First-principles data

1. Ge$_{3}$Hf$_{3}$N$_{8}$ (Pm, No. 6): DFT-PBEsol calculated energy band gap 1.69 eV
2. ZnSnPbBr$_{6}$ (P312, No. 149), at 8 gigapascals: PET-OMAD-S (machine-learned potential) mean atomic volume 25.7 Å³ per atom
3. TiMoSe$_{4}$ (P$\bar{6}$m2, No. 187), -0.75% [0001] uniaxial strain: GFN1-xTB (tight binding) (remark: doubtful: it relaxed to a cell whose proportions differ from the given one's by over 8%) calculated energy band gap 0.00 eV
4. TlGaTe$_{2}$, two-dimensional structure, ΔL/L$_{0}$ = +1.5% along the in-plane direction orthogonal to a shortest lattice vector, other dimensions clamped: DFT-PBE (remark: doubtful) E$_{vac}$ − E$_{VBM}$ 4.73 eV